Within r²SCAN, Ta16B15 (space group C2) is found to have a ρλ of 28.7 10⁻¹⁶ Ω m², a ρλ along the best axis of 21.6 10⁻¹⁶ Ω m², a resistivity scaling figure of merit ρ_0 × λ (worst axis) of 41.2 10⁻¹⁶ Ω m² and a spin polarization P of the electric current (P < 0 for minority spin) of 0.00 %.

Within r²SCAN, Ba3SrCa4 (space group Im-3m) is found to have a ρλ of 60.8 10⁻¹⁶ Ω m², a ρλ along the best axis of 60.8 10⁻¹⁶ Ω m², a resistivity scaling figure of merit ρ_0 × λ (worst axis) of 60.8 10⁻¹⁶ Ω m² and an rms Fermi velocity of 3.36 10⁵ m/s.

Within r2SCAN+rVV10, rhombohedral CdBi4 (space group #166) is found to have a ρλ of 16.4 10⁻¹⁶ Ω m², a ρλ along the best axis of 14.1 10⁻¹⁶ Ω m², a resistivity scaling figure of merit ρ_0 × λ (worst axis) of 17.9 10⁻¹⁶ Ω m² and a spin polarization P of the electric current (P < 0 for minority spin) of 0.00 %.

Within r²SCAN, hexagonal LiCu2Sn (space group #194) is found to have a ρλ of 13.5 10⁻¹⁶ Ω m², a ρλ along the best axis of 12.4 10⁻¹⁶ Ω m², a resistivity scaling figure of merit ρ_0 × λ (worst axis) of 14.1 10⁻¹⁶ Ω m² and a spin polarization P of the electric current (P < 0 for minority spin) of 0.00 %.

tetragonal CsSr2LaNi8P8 (space group #129) was studied in PBEsol, where its ρλ equals 13.9 10⁻¹⁶ Ω m², its ρλ along the best axis equals 9.3 10⁻¹⁶ Ω m², its resistivity scaling figure of merit ρ_0 × λ (worst axis) equals 803.6 10⁻¹⁶ Ω m², its spin polarization P of the electric current (P < 0 for minority spin) equals 0.00 % and its intermediate-to-minimum plasma frequency ratio equals 9.5.

Within r²SCAN, Cr9C7N2 (space group P-6m2) is found to have a ρλ of 17.2 10⁻¹⁶ Ω m², a ρλ along the best axis of 16.7 10⁻¹⁶ Ω m², a resistivity scaling figure of merit ρ_0 × λ (worst axis) of 17.4 10⁻¹⁶ Ω m² and a spin polarization P of the electric current (P < 0 for minority spin) of 0.00 %.

tetragonal Pd2B (space group #136) was studied in r²SCAN, where its ρλ equals 11.7 10⁻¹⁶ Ω m², its ρλ along the best axis equals 10.3 10⁻¹⁶ Ω m², its resistivity scaling figure of merit ρ_0 × λ (worst axis) equals 16.3 10⁻¹⁶ Ω m² and its spin polarization P of the electric current (P < 0 for minority spin) equals 0.00 %.

rhombohedral Sr7Zr4Nb4O24 (space group #146) was studied in PBEsol, where its ρλ equals 33.0 10⁻¹⁶ Ω m², its ρλ along the best axis equals 32.1 10⁻¹⁶ Ω m², its resistivity scaling figure of merit ρ_0 × λ (worst axis) equals 33.5 10⁻¹⁶ Ω m² and its spin polarization P of the electric current (P < 0 for minority spin) equals 0.00 %.

Cu2In6O5Br5 (space group Pmmn) was studied in r²SCAN, where its ρλ equals 67.5 10⁻¹⁶ Ω m², its ρλ along the best axis equals 44.9 10⁻¹⁶ Ω m² and its spin polarization P of the electric current (P < 0 for minority spin) equals 0.00 %.

Ti9Ge7 (space group I-42m) was studied in r²SCAN, where its ρλ equals 34.3 10⁻¹⁶ Ω m², its ρλ along the best axis equals 19.5 10⁻¹⁶ Ω m², its resistivity scaling figure of merit ρ_0 × λ (worst axis) equals 55.1 10⁻¹⁶ Ω m² and its spin polarization P of the electric current (P < 0 for minority spin) equals 0.00 %.

tetragonal Ca5Sn2Ge2Te3 (space group #123) was studied in r²SCAN, where its ρλ equals 35.9 10⁻¹⁶ Ω m², its ρλ along the best axis equals 24.5 10⁻¹⁶ Ω m², its resistivity scaling figure of merit ρ_0 × λ (worst axis) equals 535.8 10⁻¹⁶ Ω m² and its spin polarization P of the electric current (P < 0 for minority spin) equals 0.00 %.

Within r²SCAN, orthorhombic HfTaSi (space group #69) is found to have a ρλ of 14.7 10⁻¹⁶ Ω m², a ρλ along the best axis of 9.4 10⁻¹⁶ Ω m², a resistivity scaling figure of merit ρ_0 × λ (worst axis) of 21.1 10⁻¹⁶ Ω m² and a spin polarization P of the electric current (P < 0 for minority spin) of 0.00 %.

tetragonal CsPt2SnGe (space group #107) was studied in PBEsol, where its ρλ equals 26.8 10⁻¹⁶ Ω m², its ρλ along the best axis equals 20.9 10⁻¹⁶ Ω m², its resistivity scaling figure of merit ρ_0 × λ (worst axis) equals 61.5 10⁻¹⁶ Ω m² and its spin polarization P of the electric current (P < 0 for minority spin) equals 0.00 %.

Within r²SCAN, tetragonal Mg3Cd5SbN (space group #99) is found to have a ρλ of 25.9 10⁻¹⁶ Ω m², a ρλ along the best axis of 17.3 10⁻¹⁶ Ω m² and a spin polarization P of the electric current (P < 0 for minority spin) of 0.00 %.

Within PBEsol, OsSi2 (space group C2/m) is found to have a ρλ of 64.8 10⁻¹⁶ Ω m², a ρλ along the best axis of 37.5 10⁻¹⁶ Ω m², a resistivity scaling figure of merit ρ_0 × λ (worst axis) of 128.6 10⁻¹⁶ Ω m² and a spin polarization P of the electric current (P < 0 for minority spin) of 0.00 %.

Within r2SCAN+rVV10, hexagonal ZrNi2Be3 (space group #191) is found to have a ρλ of 10.7 10⁻¹⁶ Ω m², a ρλ along the best axis of 6.7 10⁻¹⁶ Ω m², a resistivity scaling figure of merit ρ_0 × λ (worst axis) of 15.3 10⁻¹⁶ Ω m² and a spin polarization P of the electric current (P < 0 for minority spin) of -4 %.

Within r²SCAN, rhombohedral SnBi3Sb6 (space group #160) is found to have a ρλ of 37.1 10⁻¹⁶ Ω m², a ρλ along the best axis of 32.5 10⁻¹⁶ Ω m², a resistivity scaling figure of merit ρ_0 × λ (worst axis) of 51.9 10⁻¹⁶ Ω m² and a spin polarization P of the electric current (P < 0 for minority spin) of 0.00 %.

tetragonal Ca2MgGe2 (space group #127) was studied in r²SCAN, where its ρλ equals 28.4 10⁻¹⁶ Ω m², its ρλ along the best axis equals 18.9 10⁻¹⁶ Ω m², its resistivity scaling figure of merit ρ_0 × λ (worst axis) equals 37.8 10⁻¹⁶ Ω m² and its spin polarization P of the electric current (P < 0 for minority spin) equals 6 %.